Calculated properties

Crystal; Symmetry; System; Theory; Remark; Result; lab value
1T-SnSe2; P-3m1, no. 164; shear strain of +1.8% between the [1-100] and [0001] directions; rev-vdW-DF2; doubtful: the gap is so narrow that the bands may be inverted; hole mass (harmonic mean over directions) 0.593 m_e; -
CdPb5S6; Cmm2, no. 35; -; vdW-DF-cx; doubtful: the gap is so narrow that the bands may be inverted; hole mass (harmonic mean over directions) 0.263 m_e; -
rock-salt RbBr; Fm-3m, no. 225; (110)-plane biaxial strain: -1.5%; PBEsol; -; "hole mass (harmonic mean over directions) 1.315 m_e; energy relative to the unstrained cell 2.230 meV/atom; mean in-plane stress, positive in tension -0.399 GPa"; -
NaAlS2; I41/amd, no. 141; -; PBE+D3; -; hole mass (harmonic mean over directions) 0.459 m_e; -
Li3SbO4; Pmn21, no. 31; -; PBEsol; -; hole mass (harmonic mean over directions) 1.165 m_e; -
MgZnO2; Cm, no. 8; (001)-plane biaxial strain: -3%; PBE+D3(BJ); doubtful; hole mass (harmonic mean over directions) 0.879 m_e; -
In3AlO6; Cm, no. 8; -; PBEsol; doubtful; hole mass (harmonic mean over directions) 3.082 m_e; -
Bi2As4SeTe8; Cm; -; LDA; -; hole mass (harmonic mean over directions) 0.182 m_e; -
La2Ti2O7; Cmc21; +3.6% shear strain between [010] and [100]; PBEsol; doubtful; hole mass (harmonic mean over directions) 3.984 m_e; -
PbCaTi2O6; I-42m, no. 121; -; SCAN; doubtful; hole mass (harmonic mean over directions) 1.199 m_e; -
W4S3Se5; P3m1, no. 156; (0001)-plane biaxial strain: +2%; PBE+D3(BJ); -; "hole mass (harmonic mean over directions) 0.807 m_e; energy relative to the unstrained cell 11.45 meV/atom; mean in-plane stress, positive in tension 4.790 GPa"; -
ScTaO4; Cmc21; at 5 GPa; PBEsol; doubtful; hole mass (harmonic mean over directions) 1.489 m_e; -
Mg4SnSe4Te; R3m, no. 160; -; rev-vdW-DF2; -; hole mass (harmonic mean over directions) 0.611 m_e; -
GeTeO4; Cmmm, no. 65; -; rSCAN; -; hole mass (harmonic mean over directions) 0.565 m_e; -
NaTaSeS; P-6m2; -; LDA; doubtful; hole mass (harmonic mean over directions) 0.491 m_e; -
Cu2Se; Pn-3m; at 3 GPa; r2SCAN; doubtful; hole mass (harmonic mean over directions) 0.674 m_e; Cu2Se (α, Fm-3m) at ambient pressure: hole mass 0.5 m_e